Computed values

Task: estimate the r²SCAN result for Ba2IrPt3Sb4 [P-4m2].
Answer: nearest neighbours (Ir–Sb) 2.70 Å, nearest neighbours (Pt–Sb) 2.70 Å and nearest neighbours (Ba–Ir) 3.54 Å

Task: estimate the r²SCAN result for La4MgPt [F-43m].
Answer: nearest neighbours (La–Pt) 2.98 Å, nearest neighbours (Mg–Mg) 3.21 Å and nearest neighbours (La–Mg) 3.54 Å

Q: What does r2SCAN+U give for Li2PbMnF6 [R3]?
A: The nearest neighbours (Li–F) is 1.91 Å, the nearest neighbours (Mn–F) is 2.13 Å and the nearest neighbours (Pb–F) is 2.44 Å.

Task: estimate the r2SCAN+rVV10 result for NpSbTe [P4/nmm].
Answer: nearest neighbours (Sb–Sb) 3.06 Å and nearest neighbours (Np–Te) 3.19 Å